PBEsol ΔSCF on r²SCAN+rVV10 geometries run on clean (-111) face of HfO2 in the monoclinic phase, surface Hf atom (bonded to 5 O, and to N of the adsorbate; 1.1 Å below the adsorbate-free surface's top heavy atom) beside the adsorbed product of the step Hf(NMe2)3* → Hf(NMe2)2* + NMe2* (earlier: Hf(NMe2)4 dissociates at its bond to NMe2), coverage 0.76 per nm² (remark: its lab check passed, but had no case like this; its calibration, in a metal, may not carry over; the product may have lower forms; less sure for a transition metal in a compound) finished: Hf 4f7/2 core-level binding energy (CLBE, from the surface's pre-adsorption vacuum level, aligned to one measured peak) = 21.21 eV
DFT-r2SCAN run on low-density a-InGaZnO4 model with ρ = 4.75 g·cm⁻³, Ga atom (bonded to 5 O; to 4 O without the defect; 3.71 Å from the defect) at an O vacancy with one H 4.1 Å away (charge +1; as H on metal; the missing O was bonded to 2 Ga and 1 Zn; the metals nearest to the vacant site are Zn at 2.0 Å, Ga at 2.5 Å, Ga at 3.3 Å, In at 3.6 Å and In at 3.7 Å) (remark: such values missed their lab check; a learned potential made the glass; includes a lasting rearrangement of the glass; the sign means little, as η is near 1) finished: ⁷¹Ga quadrupole coupling C_Q (eQV_zz/h) = -20.8 MHz, asymmetry η_Q of the quadrupole coupling tensor = 0.95
DFT-HSE06 run on alpha-aluminum oxide (#167), Co_Al, net spin 0 μB at charge 0 and 1 μB at charge -1, in a metastable form at charge -1 (remark: a lower electronic state was found; such values missed their lab check) finished: emission FWHM at 0 K for electron capture in charge state 0 = 0.82 eV, spectral width of the emission at T = 0 K (h⁺ capture, initial q = -1) = 0.77 eV
r²SCAN+rVV10 run on model-3 Si dangling bond (back-bonds: 2 Si, 1 O) near SiO2 on Si(001), 0.7 Å into the Si from interface 2, total charge 0, reaction: Si-H + HF → Si-F + H2 (remark: one path at one site in one model; an end point may not be fully relaxed; not checked against measurements) finished: E(initial) w.r.t. isolated passivated site (q = 0) + gas-phase HF = -0.17 eV, E_TS − [E(neutral passivated site) + E(HF, gas)] = 1.05 eV, asymptotic reaction energy (separated reactants to separated products) = -1.20 eV